DFT results

Task: estimate the LAK on r2SCAN geometries result for α-Ga2O3 in space group R-3c with Nb on 1.56% of its Ga sites, N(Nb) = 6.5×10²⁰ cm⁻³ (periodically doped with neutral impurities, r2SCAN cell parameters from before doping, excluding SOC) (remark: the same calculation in HSE06 missed its lab check; dopant states pin the Fermi level, so the carrier count is an estimate).
Answer: c-axis electron conductivity mass of the pristine host under equivalent rigid-band n-type doping 0.278 m_e and free-carrier optical mass for light polarized perpendicular to c (rigid-band host, equal electron concentration) 0.266 m_e